PbSiAs2 (R3m, No. 160), ultrathin sheet, 1 layer thick by DFT (LDA) (remark: doubtful: it includes the strain energy of another functional's geometry) → ΔH_f 0.2 eV atom⁻¹
Ag3Cu3In2 (Pmm2, No. 25) by PBE+D3 (remark: doubtful: it includes the strain energy of another functional's geometry) → ΔH_f -0.1 eV atom⁻¹
cubic GaSb by DFT-r2SCAN → ΔH_f -0.2 eV atom⁻¹ [experiment: formation enthalpy -42 kJ/mol (cubic)]
tetrataenite (NiFe) by DFT-PBE → ΔH_f -0.1 eV atom⁻¹
Sc2In2AlGa3O12 (R3) by revTPSS (remark: doubtful: it includes the strain energy of another functional's geometry) → ΔH_f -2.3 eV atom⁻¹
ZnAl2O4 spinel (Fd-3m) by DFT (LDA) → ΔH_f -3.2 eV atom⁻¹ [experiment: formation enthalpy -493.6 kcal/mol (gahnite, 298 K)]
Cd4SnSiO8 (P2/m, No. 10) by SevenNet-l3i5 (machine-learned potential) → ΔH_f -1.5 eV atom⁻¹
Sc2InAlN4 (P3m1, No. 156) by PET-OMAD-S+D3(BJ) (machine-learned potential) → ΔH_f -1.3 eV atom⁻¹
Mg4In8Sb3As (Cm) by DFT-PBEsol → ΔH_f -0.1 eV atom⁻¹
AsP2N5 (Cm, No. 8) by AM05 (remark: doubtful: it includes the strain energy of another functional's geometry) → ΔH_f 0.0 eV atom⁻¹
Mn2AuAl (Pmmm, No. 47) by PET-OMat-S (machine-learned potential) → ΔH_f -0.1 eV atom⁻¹
hexagonal WO3 (P6/mmm, No. 191) by DFT-PBE → ΔH_f -2.1 eV atom⁻¹ [experiment: WO3 (yellow, P21/c): formation enthalpy -840 kJ/mol (298 K)]
ZrCl4 (P2/c) by PBE+D3(BJ) → ΔH_f -2.0 eV atom⁻¹ [experiment: formation enthalpy -231.9 kcal/mol (298 K)]
ZnSiN2 (P3m1, No. 156) by DFT-PBE → ΔH_f -0.4 eV atom⁻¹
HfZrS2Te2 (Pm) by optB88-vdW (remark: doubtful: it includes the strain energy of another functional's geometry) → ΔH_f -1.3 eV atom⁻¹
Hf4Nb2CN5 (P3m1, No. 156) by DFT-PBE (remark: doubtful: it includes the strain energy of another functional's geometry) → ΔH_f -1.4 eV atom⁻¹